Calculated properties

At the r²SCAN+rVV10//rev-vdW-DF2 level, *MoCl5 → *MoCl4 + *Cl over Mo(321) (remark: this method puts whole depositions too far uphill) shows a reaction energy relative to isolated adsorbed species, without coadsorbate interactions of -1.27 eV. At the RPBE//rev-vdW-DF2 level, the surface reaction MoCl5* + SiI3* ⟶ MoCl4* + SiClI3* on the Si-terminated tetragonal MoSi2(112) slab (remark: this method puts whole depositions too far uphill; an adsorbate has partly split) shows a reaction energy relative to isolated adsorbed species, without coadsorbate interactions of -0.13 eV. According to optB88-vdW//rev-vdW-DF2, *CHC(CF3)O → *CC(CF3)O + *H over Ir(111) (remark: not checked against measurements) has a reaction energy relative to isolated adsorbed species, without coadsorbate interactions of 0.19 eV. At the optB88-vdW//rev-vdW-DF2 level, the reaction SiCl* + H* → HCl* + Si* on Co/Si-terminated CoSi(100) (remark: not checked against measurements) shows a reaction energy relative to isolated adsorbed species, without coadsorbate interactions of 0.97 eV. According to optB88-vdW//r²SCAN+rVV10, the reaction N-H* + MoCp2H2 → N-MoH2(C5H5)* + CpH (MoCp2H2 = bis(cyclopentadienyl)dihydridomolybdenum) on a-Si3N4 with 4.3 NH2/nm² and 4.3 NH/nm² (1.16 nm² cell) (remark: not checked against measurements; its edge-sharing tetrahedra may be unusually reactive; one patch of a glass that a learned potential made; the slab has a lower form) has a reaction energy from the separated reactants to the adsorbed products of 0.27 eV, a ΔE, separated reactants → separated products of 1.50 eV, an annealed-surface reaction energy, separated reactants to separated products of 1.15 eV and a gaseous product desorption energy of 1.24 eV. According to rev-vdW-DF2, the conversion of one adsorbed N2H4 to 2 adsorbed NH2 species on the ruthenium (0001) surface precovered by NH at an areal density of 5.9 per nm² (1.02 nm² cell) (remark: not checked against measurements; the layer rearranges into a lower form than its reference) has a reaction energy relative to isolated adsorbed species, without coadsorbate interactions of -1.72 eV. At the RPBE//rev-vdW-DF2 level, bond scission in CH2C* to give CH2* and a carbon adatom on the Al-terminated (110) facet of γ-TiAl (remark: not checked against measurements) shows a reaction energy relative to isolated adsorbed species, without coadsorbate interactions of -0.06 eV. At the RPBE//rev-vdW-DF2 level, the elementary step CHCHCO* + O* → CCHCO* + OH* on Co(0001) (remark: not checked against measurements) shows a reaction energy relative to isolated adsorbed species, without coadsorbate interactions of 0.34 eV. At the HSE06-D3(BJ)//r²SCAN+rVV10 level, the ligand transfer F* + Si(CH3)4 → CH3* + SiF(CH3)3, which hands CH3 to a top Hf atom (originally bonded to 5 F and 3 O) on fluorinated monoclinic HfO2(-111) surface at a F coverage of 18.3 nm⁻² (1.31 nm² cell) (remark: not checked against measurements; other bonds change too; the product has a lower form; the starting site has a lower form; the surface is metastable, as it has a lower form) shows an E_rxn, isolated reactants to isolated products of 1.32 eV and an energy change on desorption of the gaseous product of 1.16 eV. At the RPBE//rev-vdW-DF2 level, the reaction Al(Me-amd)(CH3)* → Al(Me-amd)* + CH3* on Al-terminated θ-CuAl2(001) (Me-amd: N,N'-dimethylacetamidinate) (remark: this method puts whole depositions too far uphill) shows a reaction energy relative to isolated adsorbed species, without coadsorbate interactions of 0.48 eV. At the HSE06-D3(BJ)//r²SCAN+rVV10 level, the etch step *Ga + *OH + HCl(g) → *Ga-Cl + H2O(g) (HCl turning OH into H2O, with its Cl going to Ga; once the site has reacted with 1 HCl) on clean a-InGaZnO4 (1.16 nm² cell) (remark: not checked against measurements; one patch of a glass that a learned potential made; other bonds change too) shows a reaction energy from the separated reactants to the separated products, at the best site found of -0.70 eV. At the rev-vdW-DF2//r²SCAN+rVV10 level, the reaction O-H* + O-Hf(NMe2)3* → (O)2Hf(NMe2)2* + HNMe2 (later ligand exchange; following O-H* + Hf(NMe2)4 → O-Hf(NMe2)3* + HNMe2; the grafted Hf is bonded to two O of the surface) on hydroxylated monoclinic ZrO2(-111), with 4.5 bridging OH per nm² (1.33 nm² cell) (remark: not checked against measurements; may be largely strain) shows a reaction energy to the separated products of 0.99 eV, a ΔE(ads. products), pre-desorption reaction energy of 0.07 eV and a ΔE_des of the gaseous product of 0.92 eV. According to rev-vdW-DF2, the reaction Ti(N(CH3)2)2(NH2)(Cp)* → Ti(N(CH3)2)2Cp(NH)* + H* on N/Ti-terminated TiN(100) (remark: this method puts whole depositions too far uphill) has a reaction energy relative to isolated adsorbed species, without coadsorbate interactions of 0.43 eV. According to HSE06-D3(BJ)//r²SCAN+rVV10, the reaction Mo(cht)(CO)3 → Mo(cht)(CO)2* + CO (Mo(cht)(CO)3 = tricarbonyl(cycloheptatriene)molybdenum) at a full inhibitor layer of (dimethylamino)trimethylsilane (bound by SiMe3(NMe2) + H* → SiC3H9* + C2H7N; 2.7 per nm²), less one molecule per cell, on OH-terminated amorphous Al2O3 (7.2 OH nm⁻²) (1.11 nm² cell) (remark: not checked against measurements; one patch of a glass that a learned potential made; the slab has a lower form) has a reaction energy from the separated reactants to the adsorbed products of -0.15 eV and a ΔE, separated reactants → separated products of 0.17 eV. According to r²SCAN+rVV10//rev-vdW-DF2, the surface reaction cyclo[CCH(O)CHCCHCH](a) → CHCCHCHCCHO(a) on the W(110) facet (remark: not checked against measurements) has a reaction energy relative to isolated adsorbed species, without coadsorbate interactions of -1.88 eV. At the optB88-vdW//rev-vdW-DF2 level, the elementary step SiClI3* + * → SiClI2* + I* on Mo3Si(110) with Si termination (remark: not checked against measurements) shows a reaction energy relative to isolated adsorbed species, without coadsorbate interactions of -0.56 eV.